DFT results

a dielectric-dependent hybrid + SOC predicts that the junction between KTa<sub>0.25</sub>Sb<sub>0.75</sub>O<sub>3</sub> and YScO<sub>3</sub> grown on KTa<sub>0.25</sub>Sb<sub>0.75</sub>O<sub>3</sub>(001) (remark: this method failed a lab check: barrier for electrons) has a CBO (YScO<sub>3</sub> relative to KTa<sub>0.25</sub>Sb<sub>0.75</sub>O<sub>3</sub>) of 4.09 eV.
HSE06 + SOC predicts that the junction between GaAs<sub>0.125</sub>P<sub>0.625</sub>Sb<sub>0.25</sub> and GaAs grown on GaAs(001) has a CBO (GaAs relative to GaAs<sub>0.125</sub>P<sub>0.625</sub>Sb<sub>0.25</sub>) of -0.303 eV, a VBO (GaAs<sub>0.125</sub>P<sub>0.625</sub>Sb<sub>0.25</sub> relative to GaAs) of 0.101 eV, a calculated energy gap of GaAs<sub>0.125</sub>P<sub>0.625</sub>Sb<sub>0.25</sub> of 1.51 eV and a calculated energy gap of GaAs of 1.30 eV.
HSE06 + SOC predicts that the junction between AlGaP (Al content 18.75%) and InAlP (In content 6.25%) grown on Al<sub>0.3125</sub>Ga<sub>0.6875</sub>P(001) has a CBO (In<sub>0.0625</sub>Al<sub>0.9375</sub>P relative to Al<sub>0.1875</sub>Ga<sub>0.8125</sub>P) of -0.476 eV, a VBO (Al<sub>0.1875</sub>Ga<sub>0.8125</sub>P relative to In<sub>0.0625</sub>Al<sub>0.9375</sub>P) of 0.396 eV, a calculated energy gap of Al<sub>0.1875</sub>Ga<sub>0.8125</sub>P of 2.24 eV and a calculated energy gap of In<sub>0.0625</sub>Al<sub>0.9375</sub>P of 2.16 eV.
HSE06 + SOC predicts that the junction between MgS<sub>0.4375</sub>Se<sub>0.4375</sub>Te<sub>0.125</sub> and Hg<sub>0.5625</sub>Zn<sub>0.4375</sub>S<sub>0.1875</sub>Se<sub>0.625</sub>Te<sub>0.1875</sub> grown on InP(001) has a CBO (Hg<sub>0.5625</sub>Zn<sub>0.4375</sub>S<sub>0.1875</sub>Se<sub>0.625</sub>Te<sub>0.1875</sub> relative to MgS<sub>0.4375</sub>Se<sub>0.4375</sub>Te<sub>0.125</sub>) of -1.65 eV, a VBO (MgS<sub>0.4375</sub>Se<sub>0.4375</sub>Te<sub>0.125</sub> relative to Hg<sub>0.5625</sub>Zn<sub>0.4375</sub>S<sub>0.1875</sub>Se<sub>0.625</sub>Te<sub>0.1875</sub>) of -0.917 eV, a calculated energy gap of MgS<sub>0.4375</sub>Se<sub>0.4375</sub>Te<sub>0.125</sub> of 3.21 eV and a calculated energy gap of Hg<sub>0.5625</sub>Zn<sub>0.4375</sub>S<sub>0.1875</sub>Se<sub>0.625</sub>Te<sub>0.1875</sub> of 0.644 eV.
HSE06 + SOC gives the junction between GaAs and InGaAs (In content 12.5%) grown on In<sub>0.0625</sub>Al<sub>0.9375</sub>As(001) a CBO (In<sub>0.125</sub>Ga<sub>0.875</sub>As relative to GaAs) of -0.143 eV, a VBO (GaAs relative to In<sub>0.125</sub>Ga<sub>0.875</sub>As) of -0.00296 eV, a calculated energy gap of GaAs of 1.20 eV and a calculated energy gap of In<sub>0.125</sub>Ga<sub>0.875</sub>As of 1.06 eV.
HSE06 + SOC predicts that the junction between Ge and SiGe (Ge content 90.625%) grown on Ge<sub>0.875</sub>Sn<sub>0.125</sub>(001) has a CBO (Si<sub>0.09375</sub>Ge<sub>0.90625</sub> relative to Ge) of 0.0806 eV, a VBO (Ge relative to Si<sub>0.09375</sub>Ge<sub>0.90625</sub>) of 0.0479 eV, a calculated energy gap of Ge of 0.401 eV and a calculated energy gap of Si<sub>0.09375</sub>Ge<sub>0.90625</sub> of 0.530 eV.
HSE06 + SOC gives the junction between GaSb and In<sub>0.8125</sub>Ga<sub>0.1875</sub>P<sub>0.8125</sub>Sb<sub>0.1875</sub> grown on Al<sub>0.375</sub>Ga<sub>0.625</sub>Sb(110) a CBO (In<sub>0.8125</sub>Ga<sub>0.1875</sub>P<sub>0.8125</sub>Sb<sub>0.1875</sub> relative to GaSb) of -0.719 eV, a VBO (GaSb relative to In<sub>0.8125</sub>Ga<sub>0.1875</sub>P<sub>0.8125</sub>Sb<sub>0.1875</sub>) of 0.569 eV, a calculated energy gap of GaSb of 0.538 eV and a calculated energy gap of In<sub>0.8125</sub>Ga<sub>0.1875</sub>P<sub>0.8125</sub>Sb<sub>0.1875</sub> of 0.388 eV.
HSE06 + SOC gives the junction between GaSb and Hg<sub>0.0625</sub>Zn<sub>0.125</sub>Cd<sub>0.8125</sub>Se grown on GaSb(110) (remark: this method failed a lab check: barrier for electrons) a CBO (Hg<sub>0.0625</sub>Zn<sub>0.125</sub>Cd<sub>0.8125</sub>Se relative to GaSb) of -0.706 eV.